Computed values

Formula  Symmetry  System  Method  Calculated band gap [eV]
Mg-La-Al compound MgLa3Al2  P4/mmm  -  PBEsol  0.00
RhSbSe4  C2/m  isolated sheet, 2L  HSE06+D3  1.27
MgV4S8 (magnesium vanadium sulfide)  F-43m  (001) face, 14.6 Å thick  PBEsol  0.00
AuAsTe  C2/m  -  HSE06  0.00